Calculated properties

## Zn₄S₃Cl₂(001) [I-4m2], against: ZnS
HSE06, as a correction to r²SCAN+rVV10 results
ionization energy I from DFT-HSE06: 7.66 eV
EA (HSE06): 3.77 eV

## Sc₂Zr₃CoNi₄Sn₅(30-1) [C2]
r²SCAN results
vacuum work function: 3.98 eV